First-principles data

According to r²SCAN+rVV10, Ruddlesden–Popper K2SrTa2O7 has a total magnetic moment per atom of 0.00 μB/atom.
According to r²SCAN+rVV10, LaPtAu2 in C2/c, monoclinic has a total magnetic moment per atom of 0.00 μB/atom.
At the r²SCAN+rVV10 level, BaSrTa2O7 in Cmcm, orthorhombic shows a total magnetic moment per atom of 0.00 μB/atom.
According to r²SCAN+rVV10, calcium tantalum oxynitride in Pmc21, orthorhombic has a total magnetic moment per atom of 0.00 μB/atom.
According to r²SCAN, Sc2Sn3 in P-1, triclinic has a total magnetic moment per atom of 0.00 μB/atom.
At the PBEsol level, LaFe2Si2 in I4/mmm shows a total magnetic moment per atom of 0.00 μB/atom.
According to r²SCAN, Y166 in P6/mmm, hexagonal (remark: the magnetic order is undecided) has a total magnetic moment per atom of 1.60 μB/atom.
According to HSE06, Bi3In5O12 in Ia-3d has a total magnetic moment per atom of 0.00 μB/atom.
According to r²SCAN, Li3Pd5 in Cmmm, orthorhombic has a total magnetic moment per atom of 0.00 μB/atom.
At the r²SCAN level, Fe3CuN in Pm-3m shows a total magnetic moment per atom of 1.60 μB/atom.
According to r²SCAN+D4, YSbSe3 in P21/m, monoclinic has a total magnetic moment per atom of 0.00 μB/atom.
According to r²SCAN, Ag18Bi5WSe18 in P1, triclinic has a total magnetic moment per atom of 0.00 μB/atom.
According to r²SCAN+U, Zr7WMo8O32 in I-42m, tetragonal has a total magnetic moment per atom of 0.38 μB/atom.
According to r²SCAN, ScAuIn in P-62m, hexagonal has a total magnetic moment per atom of 0.00 μB/atom.
According to r²SCAN, Nb2S in P4/nmm, tetragonal has a total magnetic moment per atom of 0.00 μB/atom.
At the r²SCAN level, TlSc31O32(O2)16 in Cm, monoclinic shows a total magnetic moment per atom of 0.00 μB/atom.
At the r²SCAN+rVV10 level, Hf5Te4 in I4/m shows a total magnetic moment per atom of 0.00 μB/atom.
At the r²SCANh level, Sr15In16SnO40 in P1 shows a total magnetic moment per atom of 0.00 μB/atom.
At the r²SCAN+rVV10 level, ordered Mg0.25Cd0.25Zn0.5S in I-42m, tetragonal shows a total magnetic moment per atom of 0.00 μB/atom.
According to r²SCAN, barium neodymium niobate in C2/m, monoclinic (remark: 4f moments left out) has a total magnetic moment per atom of 0.00 μB/atom.
According to r²SCAN, ScHfN2 in C2/m, monoclinic has a total magnetic moment per atom of 0.00 μB/atom.
According to r²SCAN, AuAl in Pnma, orthorhombic has a total magnetic moment per atom of 0.00 μB/atom.
At the HSEsol level, MoIn15As16 in Fmm2, orthorhombic shows a total magnetic moment per atom of 0.09 μB/atom.
According to r²SCAN, CrTiVTe4 in Cm, monoclinic has a total magnetic moment per atom of 1.00 μB/atom.
At the r²SCAN+rVV10 level, Cs8Cu16AuV7Se32 in P1 (remark: the magnetic order is undecided) shows a total magnetic moment per atom of 0.03 μB/atom.
At the r²SCAN level, TiNb3C4 in R-3m, rhombohedral shows a total magnetic moment per atom of 0.00 μB/atom.
At the r²SCAN level, FeZr32Te31 in Cm shows a total magnetic moment per atom of 0.01 μB/atom.
At the optB86b-vdW level, HfSeS in P3m1, trigonal shows a total magnetic moment per atom of 0.00 μB/atom.
At the r²SCAN level, Ti4TlAlC2 in P-6m2, hexagonal shows a total magnetic moment per atom of 0.00 μB/atom.
According to r²SCAN, Ca4MgCu in F-43m, cubic has a total magnetic moment per atom of 0.00 μB/atom.
According to PBEsol, Ta5W in C2/m has a total magnetic moment per atom of 0.00 μB/atom.
According to r²SCAN, Pd4AuB in C2/c, monoclinic has a total magnetic moment per atom of 0.00 μB/atom.